Simulation summary

compound & space group & theory & result \\
\hline
Ba$_3$TiO$_5$ & No. 140 & an optimally tuned hybrid (PBE-based) & optimally tuned α$_{SR}$ 23.2 %; spatial spread of the Wannier orbital on which the hybrid functional is tuned 1.83 Å² \\
β-cadmium(II) oxalate & - & HSE06 with spin-orbit coupling, on the junction's k-mesh & theoretical energy gap E$_g$ of the crystal forming the junction (spin-orbit interaction included) 5.09 eV \\